NbMnRhGa in F-43m / r2SCAN / interband part of Im ε(ω) at a photon energy of 3 eV: 21 / interband part of Im ε(ω) at a photon energy of 5 eV: 12
AgAu4Ga in Imma / r2SCAN / interband part of Im ε(ω) at a photon energy of 0.5 eV: 113 / interband part of Im ε(ω) at a photon energy of 0.75 eV: 57 / interband part of Im ε(ω) at a photon energy of 1 eV: 38 / interband part of Im ε(ω) at a photon energy of 1.25 eV: 25 / interband part of Im ε(ω) at a photon energy of 1.5 eV: 16 / interband part of Im ε(ω) at a photon energy of 2 eV: 7.3
LaRuAl5 in P4/mmm / r2SCAN / interband part of Im ε(ω) at a photon energy of 3 eV: 15 / interband part of Im ε(ω) at a photon energy of 5 eV: 7.8
Ti4Fe5Al in P4/mmm / r2SCAN / interband part of Im ε(ω) at a photon energy of 0.5 eV: 23 / interband part of Im ε(ω) at a photon energy of 0.75 eV: 12 / interband part of Im ε(ω) at a photon energy of 1 eV: 8.9 / interband part of Im ε(ω) at a photon energy of 1.25 eV: 19 / interband part of Im ε(ω) at a photon energy of 1.5 eV: 25 / interband part of Im ε(ω) at a photon energy of 2 eV: 33
ScCo2IrB in P4/mmm / r2SCAN / interband part of Im ε(ω) at a photon energy of 3 eV: 16 / interband part of Im ε(ω) at a photon energy of 5 eV: 9.0
ScIr2Si2 in I4/mmm / r2SCAN / interband part of Im ε(ω) at a photon energy of 3 eV: 11 / interband part of Im ε(ω) at a photon energy of 5 eV: 9.3
CaMg2Sn2 in P4/nmm / r2SCAN / interband part of Im ε(ω) at a photon energy of 3 eV: 22 / interband part of Im ε(ω) at a photon energy of 5 eV: 4.7
LaZn in Pmma / r2SCAN / interband part of Im ε(ω) at a photon energy of 3 eV: 8.1 / interband part of Im ε(ω) at a photon energy of 5 eV: 6.9
YPd2Ga2 in I4/mmm / r2SCAN / interband part of Im ε(ω) at a photon energy of 3 eV: 8.1 / interband part of Im ε(ω) at a photon energy of 5 eV: 6.6
Ca3Ag8Ga3 in Immm / r2SCAN / interband part of Im ε(ω) at a photon energy of 3 eV: 4.0 / interband part of Im ε(ω) at a photon energy of 5 eV: 3.7
Mg2ZnInGa in P2_1/m / r2SCAN / interband part of Im ε(ω) at a photon energy of 3 eV: 12 / interband part of Im ε(ω) at a photon energy of 5 eV: 2.3
tetragonal Ru2Sn3 / r2SCAN / interband part of Im ε(ω) at a photon energy of 3 eV: 17 / interband part of Im ε(ω) at a photon energy of 5 eV: 19
CaNb4O6 in P4/mmm / r2SCAN / interband part of Im ε(ω) at a photon energy of 0.5 eV: 6.0 / interband part of Im ε(ω) at a photon energy of 0.75 eV: 6.2 / interband part of Im ε(ω) at a photon energy of 1 eV: 6.6 / interband part of Im ε(ω) at a photon energy of 1.25 eV: 11 / interband part of Im ε(ω) at a photon energy of 1.5 eV: 11 / interband part of Im ε(ω) at a photon energy of 2 eV: 14
Ti2Fe3Sn in P63/mmc / r2SCAN / interband part of Im ε(ω) at a photon energy of 0.5 eV: 70 / interband part of Im ε(ω) at a photon energy of 0.75 eV: 61 / interband part of Im ε(ω) at a photon energy of 1 eV: 48 / interband part of Im ε(ω) at a photon energy of 1.25 eV: 37 / interband part of Im ε(ω) at a photon energy of 1.5 eV: 31 / interband part of Im ε(ω) at a photon energy of 2 eV: 22
FeCuGe in P4/nmm / r2SCAN / interband part of Im ε(ω) at a photon energy of 0.5 eV: 38 / interband part of Im ε(ω) at a photon energy of 0.75 eV: 31 / interband part of Im ε(ω) at a photon energy of 1 eV: 29 / interband part of Im ε(ω) at a photon energy of 1.25 eV: 22 / interband part of Im ε(ω) at a photon energy of 1.5 eV: 16 / interband part of Im ε(ω) at a photon energy of 2 eV: 18
SrCo2Si in R-3m / r2SCAN / interband part of Im ε(ω) at a photon energy of 0.5 eV: 9.2 / interband part of Im ε(ω) at a photon energy of 0.75 eV: 7.9 / interband part of Im ε(ω) at a photon energy of 1 eV: 11 / interband part of Im ε(ω) at a photon energy of 1.25 eV: 10 / interband part of Im ε(ω) at a photon energy of 1.5 eV: 13 / interband part of Im ε(ω) at a photon energy of 2 eV: 13
Zr4Pt2O in I4/mmm / r2SCAN / interband part of Im ε(ω) at a photon energy of 3 eV: 13 / interband part of Im ε(ω) at a photon energy of 5 eV: 12
Y2Au4Al3 in Cmce / r2SCAN / interband part of Im ε(ω) at a photon energy of 3 eV: 9.9 / interband part of Im ε(ω) at a photon energy of 5 eV: 7.5
Ta2Ru5GaB2 in P4/mbm / r2SCAN / interband part of Im ε(ω) at a photon energy of 3 eV: 23 / interband part of Im ε(ω) at a photon energy of 5 eV: 15
VAs (vanadium arsenide) in P-6m2 / r2SCAN / interband part of Im ε(ω) at a photon energy of 0.5 eV: 41 / interband part of Im ε(ω) at a photon energy of 0.75 eV: 47 / interband part of Im ε(ω) at a photon energy of 1 eV: 46 / interband part of Im ε(ω) at a photon energy of 1.25 eV: 32 / interband part of Im ε(ω) at a photon energy of 1.5 eV: 25 / interband part of Im ε(ω) at a photon energy of 2 eV: 20
Ca4IrAu in C2/c / r2SCAN / interband part of Im ε(ω) at a photon energy of 3 eV: 5.5 / interband part of Im ε(ω) at a photon energy of 5 eV: 4.6
Ta4AlC2 in Cmcm / r2SCAN / interband part of Im ε(ω) at a photon energy of 0.5 eV: 58 / interband part of Im ε(ω) at a photon energy of 0.75 eV: 47 / interband part of Im ε(ω) at a photon energy of 1 eV: 33 / interband part of Im ε(ω) at a photon energy of 1.25 eV: 24 / interband part of Im ε(ω) at a photon energy of 1.5 eV: 23 / interband part of Im ε(ω) at a photon energy of 2 eV: 22
Heusler CeCu2In / r2SCAN / interband part of Im ε(ω) at a photon energy of 0.5 eV: 56 / interband part of Im ε(ω) at a photon energy of 0.75 eV: 52 / interband part of Im ε(ω) at a photon energy of 1 eV: 44 / interband part of Im ε(ω) at a photon energy of 1.25 eV: 35 / interband part of Im ε(ω) at a photon energy of 1.5 eV: 20 / interband part of Im ε(ω) at a photon energy of 2 eV: 9.4
Y3ScGe2C in Immm / r2SCAN / interband part of Im ε(ω) at a photon energy of 3 eV: 9.6 / interband part of Im ε(ω) at a photon energy of 5 eV: 7.8
BaPtCuIn5 in Imm2 / r2SCAN / interband part of Im ε(ω) at a photon energy of 3 eV: 11 / interband part of Im ε(ω) at a photon energy of 5 eV: 5.0
NbPt6Sn in P4/mmm / r2SCAN / interband part of Im ε(ω) at a photon energy of 3 eV: 24 / interband part of Im ε(ω) at a photon energy of 5 eV: 8.6
Sc6Ni5Ge in Immm / r2SCAN / interband part of Im ε(ω) at a photon energy of 0.5 eV: 62 / interband part of Im ε(ω) at a photon energy of 0.75 eV: 29 / interband part of Im ε(ω) at a photon energy of 1 eV: 15 / interband part of Im ε(ω) at a photon energy of 1.25 eV: 9.2 / interband part of Im ε(ω) at a photon energy of 1.5 eV: 6.6 / interband part of Im ε(ω) at a photon energy of 2 eV: 7.6
half-Heusler lanthanum platinum bismuthide in F-43m / r²SCAN+rVV10 / interband part of Im ε(ω) at a photon energy of 3 eV: 7.2 / interband part of Im ε(ω) at a photon energy of 5 eV: 12
RbPtPb2 in Cmcm / r2SCAN / interband part of Im ε(ω) at a photon energy of 3 eV: 9.5 / interband part of Im ε(ω) at a photon energy of 5 eV: 6.7
NbNi5Zn4 in P4/mmm / r2SCAN / interband part of Im ε(ω) at a photon energy of 3 eV: 9.2 / interband part of Im ε(ω) at a photon energy of 5 eV: 9.2
Na3Cu4S4 in Pbam / r2SCAN / interband part of Im ε(ω) at a photon energy of 0.5 eV: 5.5 / interband part of Im ε(ω) at a photon energy of 0.75 eV: 5.3 / interband part of Im ε(ω) at a photon energy of 1 eV: 2.6 / interband part of Im ε(ω) at a photon energy of 1.25 eV: 1.2 / interband part of Im ε(ω) at a photon energy of 1.5 eV: 0.60 / interband part of Im ε(ω) at a photon energy of 2 eV: 0.61
Zr2NiPtCu2In2 in P-4m2 / r2SCAN / interband part of Im ε(ω) at a photon energy of 3 eV: 15 / interband part of Im ε(ω) at a photon energy of 5 eV: 12